Computed values

## Al₃Pd₂ [P3̄m1], v_Al defect
PBEsol results
remark: the same calculation in r2SCAN missed its lab check on diffusion in compounds
in-plane migration energy Em (⊥ c): 1.01 eV
activation energy for diffusion in the basal plane (formation + migration), stoichiometric crystal at 300 °C: 3.10 eV
migration barrier along c: 1.00 eV
Ea of diffusion along [001], formation energy included, stoichiometric material at 300 °C: 3.09 eV

## amorphous InGaZnO₄ (a-InGaZnO₄), Zn atom (bonded to 5 O; 3.87 Å from the defect) at an O vacancy (charge 0; the missing O was bonded to 2 In, 1 Ga and 1 Zn; nearest metals In at 2.0 Å, In at 2.1 Å, Ga at 2.4 Å, Zn at 2.4 Å and In at 3.2 Å)
r2SCAN results
remark: such values missed their lab check; a learned potential made the glass
C_Q(⁶⁷Zn): -9.2 MHz
ηQ: 0.75

## reaction IrF* → Ir* + F* on Ir(211) precovered with 7.3 CO per nm², 1.09 nm² of surface per periodic cell
harmonic transition-state theory on rev-vdW-DF2 results
remark: this method missed its lab check on clean surfaces' barriers; the layer rearranges into a higher form than its reference, and a lower one may exist; the layer has a lower arrangement that the search missed
log10 of the forward rate coefficient in s⁻¹ at 200 °C: 3.2
log10 of the forward rate coefficient in s⁻¹ at 300 °C: 4.8
log10 of the forward rate coefficient in s⁻¹ at 400 °C: 5.8

## a single Cu adatom on one layer of pseudomorphic Re on Ru(0001)
transition-state theory on RPBE with r²SCAN+rVV10's prefactor results
remark: not checked against measurements; the added element's arrangement is assumed; only a scale, as the barrier is under 3 kT
hop frequency per pathway in the easiest direction at 250 °C: 1.5e+11 s⁻¹
hop frequency per pathway in the easiest direction at 400 °C: 2.6e+11 s⁻¹

## SiC [P6₃mc], substitutional B on the Si site at the (3,1) single Shockley stacking fault on the (0001) plane, polytype 4H, Zhdanov numbers along the outward normal of the Si face, net charge -1
PBEsol on rescaled r²SCAN geometries (VASP) results
remark: not checked against measurements; uncertain by about 0.005 eV from the potential step across the fault
segregation energy (on the site nearest the fault plane, negative if bound, from the bulk's hexagonal site, from the side of the polar fault on which the guest's energy is lower): -0.010 eV
segregation energy (on the lowest site near the fault, negative if bound, from the bulk's hexagonal site, from the side of the polar fault on which the guest's energy is lower): -0.050 eV

## gaseous RhMeF2⁺, quartet, cation of: difluoro(methyl)rhodium
B2GP-PLYP-D3(BJ)//ωB97X-D3(BJ) results
remark: the doublet is spin-contaminated, so the true gap may differ much
ΔEel(quartet → doublet): 0.56 eV

## rock-salt MgO with 2 Be for Mg in 16 formula units, one quasi-random cell, (001) film at +2% biaxial strain, space group P1, pseudocubic axes a ≤ b, single domain at 0 K and fixed strain
PBEsol results
remark: not checked against measurements; r2SCAN+rVV10 misses the rise in permittivity seen in real (Be,Mg)O films
secant permittivity along the film normal between ±1 MV/cm: 8.85
induced OOP polarization at 1 MV/cm (dielectrically stiffer sense): 0.69 μC cm⁻²
out-of-plane energy storage density at 1 MV/cm (stiffer polarity): 0.35 J/cm³

## Zr₅Sb₃As [P6₃/mcm], r2SCAN-relaxed structure
PBEsol + Boltzmann transport with a constant mean free path results
remark: the same calculation in r2SCAN missed its lab check; a component's sign depends on the scattering that is assumed
normal Hall coefficient at 295 K (low field along a, negative for n-type conduction): -5.95 ×10⁻¹⁰ m³/C
ordinary part of the weak-field Hall coefficient at 295 K for H//c (RH < 0 if electron-like): 2.65 ×10⁻¹⁰ m³/C
orientationally averaged weak-field ordinary Hall coefficient at 295 K: -3.08 ×10⁻¹⁰ m³/C

## the gas-phase addition MoO2I2 + H2O → MoO(OH)2I2
PW6B95-D3(BJ)//ωB97X-D3(BJ) results
remark: not checked against measurements
heat of reaction ΔH at 298 K: 2.7 kJ mol⁻¹

## the product complex of the gas-phase protolysis Ir(CH2CHCH2)(CO)3 + HI → IrI(CO)3 + CH3CHCH2, singlet
PBE0-D3(BJ)//ωB97X-D3(BJ) results
remark: not checked against measurements
enthalpy relative to the separated reactants at 298 K: -131.1 kJ mol⁻¹

## beta-Si3N4 [P63/m], P on Si's site, charge +1, no free-carrier scattering, 1e20 defects/cm³, averaged over directions
PBEsol (partly with r²SCAN force constants) + T-matrix and Boltzmann transport results
remark: the same calculation in r2SCAN missed its lab check on dopants that give free carriers; the defect's scattering is probably a little low; this method makes the pure crystal's conductivity far too high
increase in thermal resistivity at 300 K: 0.54 m K/kW

## oxygen atom at a regular site near the amorphous HfO₂/amorphous In₃GaZn₂O₈ interface, 2.0 Å into the amorphous HfO2 from interface 1, total charge +1, reaction: O-H → H on another O, sought towards the channel's middle
HISS + transition-state theory with a kT/h prefactor results
remark: one path at one site in one model; a higher saddle may be missing; more than one step, with one saddle converged; not checked against measurements
log10(kf/s⁻¹) with zero-point energy correction at 125 °C: -2.1
log10(kf/s⁻¹) with zero-point energy correction at 400 °C: 4.3

## the reaction RhH(CO)4(g) + 9/4 O2(g) → Rh(s) + 4 CO2(g) + 1/2 H2O(g)
CCSD(T) with measured sublimation enthalpies results
ΔHr at 298 K: -11.86 eV

## single silicon solute atom on a substitutional site 3.9 Å below the (100) surface of palladium
rev-vdW-DF2 results
Si height above the topmost atoms of the clean surface: -3.85 Å
Si off-centering distance: 0.03 Å
Si–Pd nearest-neighbour distance: 2.66 Å
Bader charge of the silicon atom: 0.70 e
maximum host-atom displacement: 0.07 Å

## ScAl₃ [Pm3̄m], freestanding 0.71-nm-thick (111)-oriented thin film, 3 atomic layers thick, top surface covered by an ordered hydrogen overlayer at 3.5 atoms nm⁻², T = 300 K, current ∥ [12̄1]
RPBE on rescaled r²SCAN geometries results
remark: not checked against measurements
ballistic conductance per unit width at E − EF = -0.2 eV: 4.25 G₀/nm
ballistic conductance per unit width at E − EF = -0.1 eV: 3.60 G₀/nm
ballistic conductance per unit width at E − EF = +0.1 eV: 3.36 G₀/nm
ballistic conductance per unit width at E − EF = +0.2 eV: 4.35 G₀/nm

## gas-phase dissociative electron attachment e⁻ + MoCp2 → MoCp + Cp⁻
r²SCAN-D4//ωB97X-D3(BJ) results
remark: not checked against measurements
thermochemical threshold Eth(0 K): 3.45 eV

## gas-phase reaction Pb(OEt)2 → Pb(OH)(OEt) + C2H4
transition-state theory on ωB97M-V//PBE0-D3(BJ) results
remark: not checked against measurements
log10 of the high-pressure-limit rate constant in s⁻¹ at 200 °C: -14.5
log10 of the high-pressure-limit rate constant in s⁻¹ at 300 °C: -9.5
log10 of the high-pressure-limit rate constant in s⁻¹ at 400 °C: -6.0

## Pbca Hf₀.₅Zr₀.₅O₂ doped with W on 12.5% of cation sites, charge-compensated by vacancies on 6.25% of cation sites, fully relaxed, single Zr₁₄Hf₁₂W₄O₆₄ SQS
LDA results
remark: not checked against measurements; the polar phase is strongly distorted
energy difference from the polar Pca2_1 phase, E − E(Pca2_1): -19.3 meV per formula unit

## an isolated pair of neutral Cl and Bi atoms, lowest electronic state found, relative to the separate atoms
scalar-relativistic r²SCAN results
remark: not checked against measurements; lacks spin-orbit coupling, which matters here
interatomic potential energy U(r) at r = 1 Å: 177.3 eV
interatomic potential energy U(r) at r = 1.1 Å: 118.8 eV
interatomic potential energy U(r) at r = 1.2 Å: 80.22 eV
interatomic potential energy U(r) at r = 1.3 Å: 53.82 eV
interatomic potential energy U(r) at r = 1.4 Å: 35.49 eV
interatomic potential energy U(r) at r = 1.5 Å: 22.73 eV

## Si–N bond rupture upon H₃PO₄ attack on the silicon nitride model compound Si(NH₂)₂F-NHSiH₃ in aqueous media, no further explicit waters, etchant at 1 mol/L, an alternative to the lowest path found, associative path
ωB97M-V/C-PCM//B3LYP-D4 results
remark: this method missed its lab check; ωB97M-V's Si-N barriers are far below those from measured etch rates
Gibbs free energy of activation ΔG‡ at 25 °C for the greatest climb from the reactants or any previously reached minimum: 56.8 kJ mol⁻¹

## electron-induced loss of a singly charged iodine cation from gas-phase GeI₃ leaving neutral GeI₂ and 2 free electrons
CCSD(T)//ωB97X-D3(BJ) results
remark: not checked against measurements
thermochemical threshold Eth(0 K): 11.24 eV

## bare α-Al2O3(0001), etch step *OH + *OH → *O + H2O(g) (H2O forming from OH and a neighbouring OH; once the site has reacted with 2 HBr), 1.37 nm² cell
HSE06-D3(BJ)//r²SCAN+rVV10 results
remark: the initial surface may have a lower form
theoretical electronic gap of the starting thin slab model, counting surface states: 5.52 eV
E_HOMO − E_vac of the slab before reaction: -7.80 eV
lowest unoccupied level of the slab relative to the vacuum level before reaction: -2.28 eV

## gas-phase reaction Cr(iPr-fmd)3 → Cr(iPr-fmd)2 + iPr-fmd, iPr-fmd: N,N'-diisopropylformamidinato
PBE0-D3(BJ) results
remark: not checked against measurements
bond dissociation energy at 298 K (as an enthalpy): 260.7 kJ mol⁻¹
entropy of reaction at 298 K and 1 bar: 246 J/(mol K)

## reaction NH2* + O* → NH* + OH* on TiN(100)
non-spin-polarized r²SCAN+rVV10//rev-vdW-DF2 in VASP results
remark: the same calculation in rev-vdW-DF2 missed its lab check; these minima needn't be the lowest
Ea,fwd (from the adjacent pre-TS minimum): 0.663 eV
reverse activation barrier from the local minimum immediately after the transition state: 0.109 eV

## the aqueous cleavage of the Si-C bond of Si(CH2SiH3)2(OH)-CH2SiH3 (a cluster model of SiC or SiCO) by F⁻, 3 further explicit waters, etchant at 1 mol/L, associative path
ωB97M-V/C-PCM//B3LYP-D4 results
remark: this method missed its lab check; in ωB97M-V/SMD it lies below a neighboring minimum, so is no barrier from that side
ΔG of TS1 for Si-F bond formation at 25 °C with respect to the separate reactants: 65.6 kJ mol⁻¹

## Si-terminated MnP-type RhSi(011) with one Si atom replaced by Cl at a depth of 4.2 Å, axes chosen so that b < a < c
r²SCAN+rVV10 on rescaled rev-vdW-DF2 geometries results
remark: the same calculation in rev-vdW-DF2 missed its lab check on pure metals
substitution energy of Cl for Si (Cl referenced to gas-phase HCl minus ½ H₂, Si to solid Si): 3.56 eV

## amorphous HfO2 with 6.7 OH per nm², reaction O-H* + Hf(NMe2)4 → O-Hf(NMe2)3* + HNMe2 (Hf(NMe2)4 = tetrakis(dimethylamido)hafnium) at a full inhibitor layer of methanesulfonic acid (bound by MeSO3H + OH* → CH3SO3* + H2O; 4.2 per nm²), 1.19 nm² cell, gas at 10 Pa
transition-state theory on optB88-vdW//r²SCAN+rVV10 results
remark: not checked against measurements; a surface atom is drawn up, over an unknown barrier; from a constrained structure, not a true saddle; one patch of a glass that a learned potential made; the top may be a constrained point on the way into the layer; with estimated vibrations
Arrhenius activation energy of the reaction from the adsorbed state at 250 °C: 1.26 eV
lg(k/s⁻¹) for the reaction starting from the adsorbed state, 250 °C: 1.0
base-10 logarithm of the reactive sticking coefficient, 250 °C: -15.4

## WSi₂ [I4/mmm], freestanding NW (wire axis ∥ [100], D = 0.57 nm), 6-atom W₂Si₄ repeat unit, axial transport at 300 K
r2SCAN results
remark: not checked against measurements; partly reconstructed from the ideal cut
ballistic conductance Gb with EF shifted by -0.2 eV: 3.02 G₀
ballistic conductance Gb with EF shifted by -0.1 eV: 2.43 G₀
ballistic conductance Gb with EF shifted by +0.1 eV: 1.24 G₀
ballistic conductance Gb with EF shifted by +0.2 eV: 3.25 G₀

## Bi in place of Ba at the 180° domain wall on (100) in tetragonal BaTiO3, with a and b clamped to SrTiO3, charge +1, defect at (0, 0, 0) of the non-polar parent's cell, one defect per 65 Å² of wall, wall moving held flat
HSE06 on r²SCAN+rVV10 geometries results
remark: not checked against measurements; may not be converged with the cell's length
pristine-wall migration barrier for the same area of wall: 0.413 eV

## unsupported 7-cation-layer Hf₀.₅Zr₀.₅O₂ (100) slab cleaved from the monoclinic P21/c phase, alternating Hf/Zr atomic layers, clean surfaces
one-shot HSE06 on r²SCAN+rVV10 orbitals and geometries results
remark: not checked against measurements
surface energy (mean of both faces): 1.9 J/m²
relative energy with the bulk monoclinic (P21/c) phase set to zero: 473.6 meV per cation

## AlN, Si_N defect, most stable configuration of each charge state
DD-r²SCAN results
remark: not checked against measurements
acceptor level (0/−) above Ev: 3.49 eV
pressure dependence of the (0/-1) level above EV, d(ET − EV)/dP: 11 meV/GPa
∂(E_CBM − ε(0/-1))/∂P: 33 meV/GPa

## O interstitial in an amorphous Ga-Zn mixed oxide (Ga:Zn = 1:5 by moles of metal), site that at defect charge 0 hosts a peroxo group, with two O–Zn bonds of 1.90 and 1.97 Å from one O and two of 2.07 and 2.08 Å from the other
HISS results
remark: a learned potential made the glass; not checked against measurements, and a related check on crystals missed; one site in one model
transition level (0/2−) below Ec: 1.59 eV
transition level (0/2−) above Ev: 1.78 eV